crystal & space group & case & method & remark & result \\
\hline
NaCl2 & C2/m & - & BEEF-vdW & without LO-TO splitting & maximum zone-center phonon frequency (no LO-TO splitting) 423 cm⁻¹ \\
SrCaS2O8 & R-3 & - & DFT (PBEsol) & - & K$_0$ 56 GPa \\
ordered Ag$_2$Te$_{0.5}$Se$_{2.5}$ & I4/m, tetragonal & - & SevenNet-l3i5 (machine-learned potential) & without LO-TO splitting & maximum zone-center phonon frequency (no LO-TO splitting) 139 cm⁻¹ \\
B4 Ta1 V1 & P6/mmm, hexagonal & - & PET-OMAD-S (machine-learned potential) & - & Hill-averaged shear modulus G$_H$ 198.8 GPa; Young's modulus E in the Hill approximation 473.2 GPa; second-order elastic constant C$_{11}$ 554.0 GPa; second-order elastic constant C$_{12}$ 89.21 GPa; second-order elastic constant C$_{13}$ 162.1 GPa; second-order elastic constant C$_{33}$ 371.2 GPa \\
Ba3CaTe4 & Cmmm & - & DFT (PBEsol) & without LO-TO splitting & maximum zone-center phonon frequency (no LO-TO splitting) 155 cm⁻¹ \\
Ni1 Sb2 Zn1 & P$\bar{3}$m1, trigonal & keeping the AuNiSb$_2$ lattice & PBEsol+DMFT & - & theoretical band gap 0.00 eV \\
Fe1 S1 & P4/nmm, tetragonal & uniaxial strain ε = -1% along [100] & rVV10 & - & electronic density of states near the Fermi level (within about 0.2 eV) 0.554 states/eV per atom; mean Fermi velocity ⟨v$_F$⟩ 2.977 10⁵ m/s; strain-induced change in total energy 0.468 meV/atom; tension-positive uniaxial stress -0.880 GPa \\
In3 Ir1 Rh1 Ti3 & P$\bar{6}$, hexagonal & - & r2SCAN+SOC & - & enthalpy of formation -0.59 eV per atom \\